Computed values

formula, symmetry, theory, result
Cd₄S₃Se, No. 31, HSE06, calculated bandgap 2.02 eV
WPt6Zn, P4/mmm, SevenNet-0 (machine-learned potential), incompressibility 213 GPa